Simulation summary

Compound, Case, Theory, Remark, Relative enthalpy at 298 K (vs. separated reactants) [kJ/mol]
intermediate of the gas-phase reaction HfCpCl3 + SiH3OSiOSiH3 → Hf(SiCl(OSiH3)2)CpCl2, "singlet, with both the old and the new bonds; second reactant: a molecular model of a twofold Si, which is a silylene; surface modeled: silica", ωB97M-V//ωB97X-D3(BJ), not checked against measurements, -81.0
reactant complex of the gas-phase ligand exchange Ru(dmpd)2 + AlH3 → RuH(dmpd) + AlH2(dmpd), "singlet; dmpd: 2,4-dimethylpentadienyl", r2SCAN-D4//ωB97X-D3(BJ), not checked against measurements, -52.0
reactant complex of the gas-phase oxidative addition Rh(C2H4)Cp + CH4 → RhH(C2H4)(CH3)Cp, singlet, ωB97M-V//ωB97X-D3(BJ), not checked against measurements, -32.0
TiF4···SiF2 reactant complex on the gas-phase insertion pathway to Ti(SiF3)F3, singlet, r2SCAN-D4//ωB97X-D3(BJ), not checked against measurements, -30.7
product complex (PC) for the ligand exchange Sn(CH3)4(g) + AlH3(g) → SnH(CH3)3(g) + AlH2(CH3)(g), singlet, ωB97M-V//ωB97X-D3(BJ), not checked against measurements, -58.0
MoOF4···Si(NH2)(OSiH3)3 precursor complex for gas-phase conversion to MoO(NHSi(OSiH3)3)F3 and HF, singlet; second reactant: a molecular model of an amino group on oxide; surface modeled: silicon oxynitride, ωB97M-V//ωB97X-D3(BJ), not checked against measurements, -90.1
the reactant complex of the gas-phase reaction MoOCl4 + SiH(OSiH3)3 → MoO(Si(OSiH3)3)Cl3 + HCl, singlet; second reactant: a molecular model of a hydride; surface modeled: silica, PBE0-D3(BJ)//ωB97X-D3(BJ), not checked against measurements, -41.4
HfCl4···SiCl2 reactant complex on the gas-phase insertion pathway to Hf(SiCl3)Cl3, singlet, PBE0-D3(BJ)//ωB97X-D3(BJ), not checked against measurements, -70.7
reactant complex of the gas-phase oxidative addition Ir(acac)(CO) + HI → IrH(acac)I(CO), singlet; acac: acetylacetonate, PBE0-D3(BJ)//ωB97X-D3(BJ), not checked against measurements, -128.8
RuOF4···N2H4 precursor complex on the gas-phase protolysis pathway to RuO(NH2NH)F3 + HF, singlet, ωB97M-V//ωB97X-D3(BJ), not checked against measurements; spin-contaminated, -105.4
intermediate species in the vapor-phase ligand exchange of Rh(CH2CHCH2)3 with AlH3 producing RhH(CH2CHCH2)2 and AlH2(CH2CHCH2), "singlet, with both the old and the new bonds", r2SCAN-D4//ωB97X-D3(BJ), not checked against measurements, -109.5
product complex of the gas-phase reaction Hf(N(CH3)2)4 + cyclo[NHSiH2NHSiH2] → Hf(cyclo[NSiH2NHSiH2])(N(CH3)2)3 + HN(CH3)2, singlet; second reactant: a molecular model of a silazane ring of two Si; surface modeled: silicon nitride, PBE0-D3(BJ)//ωB97X-D3(BJ), not checked against measurements; a structure keeps a stray imaginary mode, -98.4
product complex (PC) for the ligand exchange ScBr3(g) + AlI3(g) → ScBr2I(g) + AlBrI2(g), singlet, ωB97M-V//ωB97X-D3(BJ), not checked against measurements, -146.6
the reactant complex of the gas-phase oxidative addition W(CO)5 + CH3OH → WH(CH3O)(CO)5, singlet, ωB97M-V//ωB97X-D3(BJ), not checked against measurements, -98.8
post-reaction complex of the silylation MoBr4 + Si2H6 → Mo(SiH3)Br3 + SiH3Br in the gas phase, triplet, PBE0-D3(BJ)//ωB97X-D3(BJ), not checked against measurements, -12.1
product complex (PC) for the ligand exchange Zn(C2H5)2(g) + BH3(g) → ZnH(C2H5)(g) + BH2CH2CH3(g), singlet, ωB97M-V//ωB97X-D3(BJ), not checked against measurements, -149.9